First-principles data

HSE06 on r²SCAN geometries predicts that an O atom (bonded to 2 In and 1 Ga; 3.56 Å from the defect) at an O vacancy holding one H (charge +1; as H on metal; the missing O was bonded to 1 In and 2 Ga; nearest metals Ga at 1.6 Å, Ga at 2.0 Å, In at 2.5 Å, Ga at 3.3 Å and Ga at 3.6 Å) in amorphous In-Ga-O with In:Ga = 1:5 (remark: such values missed their lab check; a learned potential made the glass) has a ¹⁷O quadrupole coupling constant (C_Q) of 6.44 MHz.